{"formula": "gaseous RuF5", "case": "N₂ bath gas at 100 Pa, reactant at 10 Pa", "xc": "unimolecular rate theory on PBE0-D3(BJ)", "remark": "the same calculation in ωB97M-V missed its lab check on main-group rates; the vapour is mostly oligomers, which may decompose faster; faster routes may be missing", "decadic logarithm of the maximum total rate of single-step unimolecular decomposition via monomers in s⁻¹ at 100 °C": -22.4, "decadic logarithm of the maximum total rate of single-step unimolecular decomposition via monomers in s⁻¹ at 200 °C": -12.6, "decadic logarithm of the maximum total rate of single-step unimolecular decomposition via monomers in s⁻¹ at 300 °C": -6.6, "decadic logarithm of the maximum total rate of single-step unimolecular decomposition via monomers in s⁻¹ at 400 °C": -3.2, "temperature at which an upper bound on the total one-step unimolecular decomposition rate by way of monomers reaches 0.01 s⁻¹ [°C]": 455}